DFT results

Cu2 Mn1 Sn1(001) surface [Cmcm], 4.3 Å slab; WC; magnetization M 1.0 μB/atom
Ge4I5Br3, sheet; GGA-PBEsol (remark: doubtful); electron affinity χ 3.9 eV